DFT results

ThCo<sub>2</sub>Si<sub>2</sub> in #139 / DFT-PBEsol / ΔE<sub>f</sub>: -0.85 eV per atom
Mn<sub>3</sub>Pd in #115 / DFT-r2SCAN / ΔE<sub>f</sub>: -0.27 eV per atom
Cr<sub>2</sub>GaN in #194 / DFT-PBEsol / ΔE<sub>f</sub>: -0.43 eV per atom
orthorhombic MgCoSnS3 in #62 / DFT-r2SCAN / ΔE<sub>f</sub>: -0.83 eV per atom
lithium rhenate(VII) (LiReO<sub>4</sub>) in #186 / r²SCANh / ΔE<sub>f</sub>: -1.94 eV per atom; vs lab value: LiReO4 (phase not stated): formation enthalpy = -253.4 kcal/mol (298 K)
Cr<sub>2</sub>Ge<sub>3</sub>O<sub>10</sub> in #8 / r²SCAN+rVV10 / ΔE<sub>f</sub>: -2.02 eV per atom
Ni<sub>3</sub>SnTe<sub>4</sub> in #160 / r²SCAN+rVV10 / ΔE<sub>f</sub>: -0.27 eV per atom
GeSiN2S in R-3m / r²SCAN+rVV10 / ΔE<sub>f</sub>: -0.49 eV per atom
La<sub>2</sub>MoO<sub>6</sub> in #4, spin-restricted / DFT-r2SCAN / ΔE<sub>f</sub>: -3.05 eV per atom
ScRuGa<sub>2</sub> in #225 / DFT-r2SCAN / ΔE<sub>f</sub>: -0.56 eV per atom
Cu2FeAlO5 in Cmcm / r²SCAN+U / ΔE<sub>f</sub>: -1.51 eV per atom
YFO (YFeO<sub>3</sub>) in #161 / DFT-r2SCAN / ΔE<sub>f</sub>: -2.76 eV per atom
ScNi<sub>2</sub>Pd<sub>4</sub> in #65 / DFT-PBEsol / ΔE<sub>f</sub>: -0.46 eV per atom
InMo3F12 in R-3 / DFT-r2SCAN / ΔE<sub>f</sub>: -2.66 eV per atom
TiCu3Au2 in P4/mmm / DFT-r2SCAN / ΔE<sub>f</sub>: -0.17 eV per atom
Ga<sub>2</sub>Te in #166 / r²SCAN+rVV10 / ΔE<sub>f</sub>: -0.17 eV per atom
Ru<sub>2</sub>SiO<sub>7</sub> in #4 / r²SCAN+rVV10 / ΔE<sub>f</sub>: -1.60 eV per atom
LaRuSiO<sub>5</sub> in #15 / DFT-HSE06 / ΔE<sub>f</sub>: -2.55 eV per atom
Cu<sub>5</sub>O<sub>4</sub> in #10 / r²SCAN+U / ΔE<sub>f</sub>: -0.69 eV per atom
Ti<sub>3</sub>Mn<sub>4</sub>Al in #123 / DFT-r2SCAN / ΔE<sub>f</sub>: -0.20 eV per atom
NbRuIn<sub>2</sub>Sn<sub>3</sub> in #132 / DFT-r2SCAN / ΔE<sub>f</sub>: 0.10 eV per atom
Ni<sub>3</sub>MoO<sub>6</sub> in #12 / r²SCAN+U / ΔE<sub>f</sub>: -1.46 eV per atom
ScIn3S6 in I41md / r²SCAN+rVV10 / ΔE<sub>f</sub>: -1.11 eV per atom
CoNiPt2 in P4/mmm / DFT-r2SCAN / ΔE<sub>f</sub>: -0.13 eV per atom